Formula; Space group; System; Theory; Calculated band gap [eV]
Ba2TiSnO6; P4mm; -1% biaxial strain in the (001) plane; HSEsol; 3.80